Simulation summary

| compound | method | remark | energy change of the surface reaction, each species adsorbed on its own [eV] |
|---|---|---|---|
| reaction AlH(N(CH3)2)* → AlH* + N(CH3)2* on Al-terminated γ-TiAl(110) | r2SCAN+rVV10//rev-vdW-DF2 | this method puts whole depositions too far uphill; the slab's lower magnetic state isn't used | 0.26 |